Simulation summary

At the r2SCAN shifted to the HSE06 gap level, Ba2 In1 O6 Ru1 (P-3m1, trigonal) shows a refractive index at 589 nm (across c) of 2.35 and a refractive index at 589 nm (along c) of 2.39.
At the r2SCAN shifted to the HSE06 gap level, H3 Li2 N2 Na1 (Pm, monoclinic) shows a refractive index at 589 nm (at 43° from a) of 1.73, a refractive index at 589 nm (along b) of 1.76 and a refractive index at 589 nm (at 31° from c) of 1.81.
At the r2SCAN+rVV10 shifted to the HSE06 gap level, C9H4Ag2N2O3 (C2/c) shows a refractive index at 589 nm (perpendicular to the ab plane) of 1.86, a refractive index at 589 nm (along b) of 2.08 and a refractive index at 589 nm (along a) of 2.32.
According to r2SCAN+rVV10 shifted to the HSE06 gap, Pr2O2IBr (P4mm) has a refractive index at 589 nm (across c) of 2.18 and a refractive index at 589 nm (along c) of 2.09.
At the r2SCAN+rVV10 shifted to the HSE06 gap level, Rb2CaCdSb2 (Ibam) shows a refractive index at 589 nm (along a) of 3.57, a refractive index at 589 nm (along b) of 3.28 and a refractive index at 589 nm (along c) of 3.67.
According to r2SCAN+U+rVV10 shifted to the HSE06 gap, Br5 Ca1 Mn1 Tl1 (C2/c, monoclinic) has a refractive index at 589 nm (at 21° from c) of 1.88, a refractive index at 589 nm (at 43° from a) of 1.92 and a refractive index at 589 nm (along b) of 1.92.
According to r2SCAN+U shifted to the HSE06 gap, O3 Ti1 V1 (P1, triclinic) has a refractive index at 589 nm (at 21° from b) of 2.65, a refractive index at 589 nm (at 22° from a) of 2.61 and a refractive index at 589 nm (at 8° from c) of 2.67.
According to r2SCAN shifted to the HSE06 gap, MgHfO3 (Cmcm) has a refractive index at 589 nm (along a) of 2.01, a refractive index at 589 nm (along b) of 1.99 and a refractive index at 589 nm (along c) of 1.96.